Formula & Space group & System & Method & Result \\
\hline
Be2GeO4 & P21/c & temperature: 300, bands: hse06, carriers: electrons, doping: 19 & AMSET (r2SCAN's bands fitted to HSE06's, with spin-orbit coupling) & n-type Seebeck coefficient S (10¹⁹ cm⁻³, 300 K, AMSET) -189 μV/K; maximum n-type power factor at 300 K (AMSET) 3.9 μW/(cm K²); peak dimensionless figure of merit for electron carriers at 300 K with an assumed phonon thermal conductivity κ_ph 0.11 \\
Ba2CdMgTe4 & Pmc21 & temperature: 300, bands: hse06, carriers: electrons, doping: 19 & AMSET (r2SCAN's bands fitted to HSE06's, with spin-orbit coupling) & n-type Seebeck coefficient S (10¹⁹ cm⁻³, 300 K, AMSET) -168 μV/K \\
InO2Rb & R-3m & temperature: 300, carriers: electrons, doping: 19 & AMSET in r2SCAN & n-type Seebeck coefficient S (10¹⁹ cm⁻³, 300 K, AMSET) -136 μV/K \\
platinous iodide (PtI2) & C2/m & temperature: 300, carriers: electrons, doping: 19 & AMSET in r2SCAN with spin-orbit coupling & n-type Seebeck coefficient S (10¹⁹ cm⁻³, 300 K, AMSET) -325 μV/K \\
Cl2NbS2 & C2/m & temperature: 300, bands: hse06, carriers: electrons, doping: 19 & AMSET (r2SCAN's bands fitted to HSE06's, with spin-orbit coupling) & n-type Seebeck coefficient S (10¹⁹ cm⁻³, 300 K, AMSET) -511 μV/K; maximum n-type power factor at 300 K (AMSET) 20.8 μW/(cm K²); peak dimensionless figure of merit for electron carriers at 300 K with an assumed phonon thermal conductivity κ_ph 0.48 \\
zinc-blende GaAs & F-43m & temperature: 300, bands: hse06, carriers: electrons, doping: 19 & AMSET (r2SCAN's bands fitted to HSE06's, with spin-orbit coupling) & n-type Seebeck coefficient S (10¹⁹ cm⁻³, 300 K, AMSET) -55 μV/K; maximum n-type power factor at 300 K (AMSET) 13.3 μW/(cm K²); peak dimensionless figure of merit for electron carriers at 300 K with an assumed phonon thermal conductivity κ_ph 0.31 \\
Ga2MgTe4 & P-42m & temperature: 300, carriers: electrons, doping: 19 & AMSET in r2SCAN with spin-orbit coupling & n-type Seebeck coefficient S (10¹⁹ cm⁻³, 300 K, AMSET) -169 μV/K \\
Ba2GeMg2N4 & Ibam & temperature: 300, bands: hse06, carriers: electrons, doping: 19 & AMSET (r2SCAN's bands fitted to HSE06's, with spin-orbit coupling) & n-type Seebeck coefficient S (10¹⁹ cm⁻³, 300 K, AMSET) -254 μV/K; maximum n-type power factor at 300 K (AMSET) 13.9 μW/(cm K²); peak dimensionless figure of merit for electron carriers at 300 K with an assumed phonon thermal conductivity κ_ph 0.23 \\
spinel tritin tetranitride & Fd-3m & - & AMSET (r2SCAN's bands fitted to HSE06's, with spin-orbit coupling) & n-type Seebeck coefficient S (10¹⁹ cm⁻³, 300 K, AMSET) -79 μV/K; polar optical phonon scattering rate of electrons in the pure crystal at 300 K 5.8 per ps; POP share of the total electron scattering rate at 300 K (pure crystal) 93 % \\
Cu3N & Pm-3m & - & AMSET in r2SCAN with spin-orbit coupling & n-type Seebeck coefficient S (10¹⁹ cm⁻³, 300 K, AMSET) -291 μV/K \\